| Crystal | Symmetry | System | Method | Remark | Result |
|---|---|---|---|---|---|
| A15 Ti3Pt | - | Au-for-Pt substitution (AuPt), 1 in every 8 substituted | HSE06 hybrid DFT | - | average DOS within approximately ±0.4 eV of the Fermi level 0.833 states/eV per atom |
| Sc2HfPt9 | P4/mmm | - | r2SCAN meta-GGA | - | average DOS within approximately ±0.4 eV of the Fermi level 0.512 states/eV per atom |
| trigonal zirconium boride (ZrB2) | P-3m1 | Mo-for-Zr substitution (MoZr), 1 in every 18 substituted | sX-LDA | - | average DOS within approximately ±0.4 eV of the Fermi level 0.135 states/eV per atom |
| rhombohedral Ti2Zr2MoC5 (titanium zirconium molybdenum carbide) | R3m | - | vdW-DF3-opt1 | - | average DOS within approximately ±0.4 eV of the Fermi level 0.275 states/eV per atom |
| Hf3TaS4Se4 | Cm | neutral Se vacancy (site 4 of 4), 24-atom cell | TPSS | - | average DOS within approximately ±0.4 eV of the Fermi level 0.453 states/eV per atom |
| orthorhombic Mn2Zn5Ga intermetallic | Pbam | In-for-Ga substitution (InGa), 1 in every 4 substituted | DFT (PBEsol) | - | average DOS within approximately ±0.4 eV of the Fermi level 0.465 states/eV per atom; spin polarization near the Fermi level -12.12 %; net magnetic moment of the simulation cell (spin only) 20.18 Bohr magnetons; maximum spin magnetic moment on a single atom 2.766 Bohr magnetons |
| Ti3V3C5N | P4/mmm | O substituting for C (site 3 of 3), 1 in 20 | r2SCAN meta-GGA | doubtful: the cells may be in different spin or electronic states, so their differences needn't come from the stated change | average DOS within approximately ±0.4 eV of the Fermi level 0.410 states/eV per atom; spin polarization near the Fermi level 11.96 %; net magnetic moment of the simulation cell (spin only) 2.919 Bohr magnetons; maximum spin magnetic moment on a single atom 1.244 Bohr magnetons |
| beta′-Mg9Si5 | - | Cu-for-Mg substitution (CuMg) (11-fold site), 1 in every 18 substituted | DFT (PBEsol) | - | average DOS within approximately ±0.4 eV of the Fermi level 0.195 states/eV per atom |
| monoclinic Zr3CoSi3 (zirconium cobalt silicide) | C2/m | neutral vacancy on the Zr sublattice (VZr) (10-fold site), 42-site supercell | r2SCAN+SOC | - | average DOS within approximately ±0.4 eV of the Fermi level 0.505 states/eV per atom |
| tetragonal La2Mo2O7 (lanthanum molybdenum oxide) | I4_1/amd | S-for-O substitution (SO) (next to 4 La), 1 in every 28 substituted | DFT (PBEsol) | - | average DOS within approximately ±0.4 eV of the Fermi level 0.321 states/eV per atom; spin polarization near the Fermi level 82.83 %; net magnetic moment of the simulation cell (spin only) 16 Bohr magnetons; maximum spin magnetic moment on a single atom 1.268 Bohr magnetons |
| orthorhombic Co3Ni3Si4 (cobalt nickel silicide) | Pmm2 | - | HSE06 hybrid DFT | - | average DOS within approximately ±0.4 eV of the Fermi level 0.244 states/eV per atom; spin polarization near the Fermi level -5.88 %; maximum spin magnetic moment on a single atom 1.759 Bohr magnetons |
| La2Zn6Ge3 | P-62m | In substituting for Zn (7-fold site), 1 in 18 | HSE06 hybrid DFT | - | average DOS within approximately ±0.4 eV of the Fermi level 0.168 states/eV per atom |
| trigonal NiCuSn2 intermetallic | P-3m1 | In-for-Sn substitution (InSn), 1 in every 18 substituted | DFT (PBEsol) | - | average DOS within approximately ±0.4 eV of the Fermi level 0.405 states/eV per atom |
| Sc2Se | P63/mmc | Cl substituting for Se, 1 in 8 | DFT (PBEsol) | - | average DOS within approximately ±0.4 eV of the Fermi level 1.265 states/eV per atom |
| tetragonal Mg6RhAg intermetallic | I4/mmm | - | HSE06 hybrid DFT | - | average DOS within approximately ±0.4 eV of the Fermi level 0.292 states/eV per atom |
| skutterudite ThPt4Ge12 | - | Ag-for-Pt substitution (AgPt), 1 in every 8 substituted | DFT (PBEsol) | - | average DOS within approximately ±0.4 eV of the Fermi level 0.417 states/eV per atom |